Calculated properties

hybrid DFT (HSE06) run on wurtzite GaN (space group P63mc, no. 186), fluorine on the nitrogen site neighboring fluorine on the nitrogen site, charge +1, spin 1/2, about C1 symmetry, nucleus: Ga with 1 F at 1.88 Å, 2 N at 1.92 to 1.93 Å and 1 Ga at 2.51 Å, 3.19 Å from the atom with the most spin (remark: this charge is never the stable one; the isotropic part lacks core polarization) finished: principal ⁶⁹Ga hyperfine value (smallest in size) = 1039 MHz, principal ⁶⁹Ga hyperfine value (middle in size) = 1044 MHz, principal ⁶⁹Ga hyperfine value (largest in size) = 1182 MHz